DFT results

When MnMoSe4 [P-6m2] (at 300 K) is calculated with r²SCAN+rVV10, the median free path (heat carriers) is 120 nm, the median speed (heat carriers) is 2.6 km/s and the median lifetime (heat carriers) is 36 ps.

When rhombohedral Sc2CrVO6 [R3] (for T = 600 K) is calculated with r²SCAN+U, the median free path (heat carriers) is 16 nm, the median speed (heat carriers) is 4.1 km/s and the median lifetime (heat carriers) is 3.1 ps.

When PtCr2O6 [Pnnm] (at 600 K) is calculated with r²SCAN+U, the median free path (heat carriers) is 47 nm, the median speed (heat carriers) is 3.3 km/s and the median lifetime (heat carriers) is 12 ps.

When tetragonal caesium tetrachloropalladate(II) (Cs2PdCl4) [P4/mmm] (for T = 300 K) is calculated with r²SCAN+rVV10, the median free path (heat carriers) is 14 nm, the median speed (heat carriers) is 1.4 km/s and the median lifetime (heat carriers) is 8.5 ps.

When Ni2Mn3O8 [C2/m] (at 300 K) is calculated with r²SCAN+U, the median free path (heat carriers) is 120 nm, the median speed (heat carriers) is 4.0 km/s and the median lifetime (heat carriers) is 25 ps.

We ran r2SCAN on tetragonal Rb2ScSi4O10F [I4/m] (for T = 600 K) and found that its median free path (heat carriers) is 0.77 nm, its median speed (heat carriers) is 2.1 km/s and its median lifetime (heat carriers) is 0.40 ps.

When PuBr3-type dysprosium trichloride (for T = 300 K) is calculated with r²SCAN+rVV10, the median free path (heat carriers) is 25 nm, the median speed (heat carriers) is 2.2 km/s and the median lifetime (heat carriers) is 11 ps.

We ran r²SCAN+U on triclinic Cr(SO4)F [P-1] (for T = 300 K) and found that its median free path (heat carriers) is 17 nm, its median speed (heat carriers) is 3.4 km/s and its median lifetime (heat carriers) is 5.3 ps.

When Lu2MnS4 thiospinel (for T = 300 K) is calculated with r2SCAN, the median free path (heat carriers) is 200 nm, the median speed (heat carriers) is 2.2 km/s and the median lifetime (heat carriers) is 75 ps.

We ran r2SCAN on CrAsTe [Pca21] (at 600 K) and found that its median free path (heat carriers) is 63 nm, its median speed (heat carriers) is 2.4 km/s and its median lifetime (heat carriers) is 23 ps.

When orthorhombic Sr3As4 [Fdd2] (for T = 600 K) is calculated with r²SCAN+rVV10, the median free path (heat carriers) is 16 nm, the median speed (heat carriers) is 2.1 km/s and the median lifetime (heat carriers) is 6.6 ps.

We ran r2SCAN on trigonal lanthanum(III) fluoride (LaF3) [P-3c1] (for T = 300 K) and found that its median free path (heat carriers) is 7.1 nm, its median speed (heat carriers) is 2.3 km/s and its median lifetime (heat carriers) is 3.2 ps.